Computed values

- FeCoNi2 (#12): LDA energy of formation 0.01 eV/atom
- ScTaO4 (Pc): GGA-PBEsol (remark: doubtful: it includes the strain energy of another functional's geometry) energy of formation -3.27 eV/atom
- La2AgCuSb4 (#115): MACE-MPA-0 (machine-learned potential) energy of formation -0.73 eV/atom
- VCr3O6 (R3): PBE+U energy of formation -2.40 eV/atom
- Li6SnWS8 (P-42m): GGA-PBE energy of formation -0.89 eV/atom
- Ga2NBr (#187): PET-MAD-S 1.6 (machine-learned potential) (remark: doubtful: it includes the strain energy of another functional's geometry) energy of formation -0.24 eV/atom
- In2Ga3AlP6 (P3m1): GGA-PBE energy of formation -0.36 eV/atom
- Sn3N4 (tin nitride) (#159): r²SCAN energy of formation 0.21 eV/atom